First-principles data

Compound  Symmetry  Case  Theory  Remark  Result
ZrPtGe  P42/mmc  -  PBEsol  -  computed band gap 0.00 eV
ordered Na0.75Li0.25S  P-3m1  (0001) in-plane biaxial strain of +2.4%  SevenNet-l3i5+D3(BJ) (machine-learned potential)  -  energy relative to the unstrained cell 4.701 meV/atom; mean in-plane stress, positive in tension 1.523 GPa
FeCoNi  Imm2  +0.5% uniaxial strain parallel to [010]  PBEsol  -  lattice constant a 2.439 Å; lattice constant b 3.533 Å; lattice constant c 7.444 Å; density 8.981 g/cm³; mean distance to the nearest neighbour 2.439 Å; shortest distance from Fe to its first shell of neighbours 2.439 Å
ordered In0.25Ga0.75Sb  R3m  P = 8 GPa  vdW-DF-C09  -  volume 27.1 Å³/atom
Au5HgSbO6  P-31c  -  SevenNet-0 (machine-learned potential)  without LO-TO splitting  highest zone-center phonon frequency 568 cm-1
Au2CuInSn4  P2/m  -  optB86b-vdW  doubtful: it includes the strain energy of another functional's geometry  formation energy -0.07 eV/atom
ordered Ta0.5Nb0.5N  P-6  +2.25% shear, axes [11-20] and [1-100]  PBEsol  -  mean distance to the nearest neighbour 2.071 Å; shortest distance from Nb to its first shell of neighbours 2.034 Å; longest distance from Nb to its first shell of neighbours 2.175 Å
K5CuS3  P-62m  in the unit cell of K5NaS3  PBE+D3(BJ)  -  computed band gap 0.57 eV
LiGaVO4  C2/c  -  PBE+U  -  formation energy -2.38 eV/atom
Co2Pt2GeSi3  Pm  -  MACE-MPA-0 (machine-learned potential)  -  lowest optical phonon at the zone centre (negative if imaginary) 81.63 cm⁻¹
ordered Si0.1Ge0.9  Imm2  -  PBEsol  -  volume 22.7 Å³/atom
TiNbAlC  P-6m2  +1% biaxial strain in the (0001) plane, other dimensions held  PBEsol  -  density of states within about 0.2 eV of the Fermi level 0.363 states/eV per atom; energy relative to the unstrained cell 3.556 meV/atom; mean in-plane stress, positive in tension 4.037 GPa
WSi3C4  P3m1  -  PET-OMAD-S (machine-learned potential)  -  volume 10.9 Å³/atom
SrCuOSe  Cmcm  -  PBEsol  without LO-TO splitting  highest zone-center phonon frequency 524 cm-1
MnO2  P42nm  +1% uniaxial strain parallel to [110]  mBJ  -  net magnetic moment 0.00 μB/atom
CaF2-type NiSi2  -  -3% uniaxial strain parallel to [001]  PET-OMAD-S (machine-learned potential)  without LO-TO splitting  highest zone-center phonon frequency 356 cm-1